Simulation summary

r²SCAN gives TiMnSi in Pnma a modulus of elasticity in shear of 99 GPa and an E-modulus of 237 GPa.
r²SCAN gives H at an interstitial site in ScNiB4 in Pbam a H–host binding energy for a single guest atom of -1.11 eV, a volume occupied by a single inserted H atom of 2.2 Å3 and a Δμ_tot of the cell upon incorporation of a single H atom of 0.00 μ_B.
HSE gives Ga4SnO8 in C2/m a V/N of 11.6 A^3/atom.
r²SCAN predicts that KWO3 in Pn-3 has a ρ of 6.35 g/cm³, an energy above the lowest-energy combination of other phases of 77 meV atom⁻¹ and an E_coh of 5.72 eV per atom.
HSEsol predicts that Mg8Cd7Sn16GeP32 in P1 has a net spin moment of 0.00 Bohr magnetons per atom.
HSEsol predicts that Mg31GeTe24S8 in Cmm2 has a heat of formation of -1.08 eV per atom.
r2SCAN+rVV10 predicts that Tl2ReTc3O16 in P-1 has a heat of formation of -1.41 eV per atom.
r2SCAN, with faces that a learned potential relaxed and DFT didn't gives BaHf6Ta2Sb4S24 in P-1 an energy of formation of a 5 nm nanocrystal based on surface slabs optimised with an ML potential instead of DFT of -1.198 eV per atom.
r2SCAN+U gives CuRhO2 in P63/mmc a bulk modulus B0 of 180 GPa.
r²SCAN predicts that La3Ga3Al2HfO14 in P321 has a bulk modulus B0 of 137 GPa.
r²SCAN predicts that Cs2AgVS4 in Fddd has a calculated direct gap Eg^dir of 1.79 eV.
HSE predicts that KSr2HfTi2ON5 in P4/nmm has a calculated energy gap of 2.02 eV.
r²SCAN gives Hf6Zr10Al4C13S7 in P3m1 a heat of formation of -1.19 eV per atom.
r2SCAN+rVV10 predicts that MgHgGe2P4 in I-4 has a modulus of elasticity in shear of 37 GPa and an E-modulus of 96 GPa.
r²SCAN gives Mn4Fe3CuAs4 in P4/nmm a calculated energy gap of 0.00 eV.
an optimally tuned hybrid (PBE-based, with a spin-orbit correction) gives sodalite-type zinc(II) oxide a calculated band gap indirectness (E_dir − Eg) from the optimally tuned hybrid of 0.00 eV.